Formula & Symmetry & Case & Functional & Result \\
\hline
ordered Ta0.4Nb0.6Ru & P2/m & Ti substitutional on Ta (TiTa), 1 in 6 & GGA-PBEsol & electronic DOS in a window of about ±0.4 eV centered on the Fermi energy 0.633 states/eV per atom \\
HfCrCo & Amm2 & Mn substitutional on Co (MnCo) (next to 2 Co, 4 Cr and 6 Hf), 1 in 12 & GGA-PBEsol & electronic DOS in a window of about ±0.4 eV centered on the Fermi energy 1.102 states/eV per atom \\
Ga2S2Te & I41md & Se substitutional on Ga (SeGa), 1 in 12 & r²SCAN & total magnetic moment per cell 1 Bohr magnetons; largest local magnetic moment (spin contribution) 0.190 Bohr magnetons \\
TiRu3P2(010) surface & Pmc21 & 20.4 Å film & DFT-LDA & work function 3.9 eV \\